First-principles data

A defect pair of a Mg dopant on a B site and a H interstitial defect in h-BN (at the measured lattice, charge -1, spin 1/2, about Cs symmetry) was studied in r2SCAN on HSE06 geometries (remark: this charge is never the stable one), where its summed spin population Σρ(B) equals 0.62 electrons, its summed spin population Σρ(H) equals 0.00 electrons, its summed spin population Σρ(Mg) equals 0.17 electrons and its summed spin population Σρ(N) equals 0.20 electrons.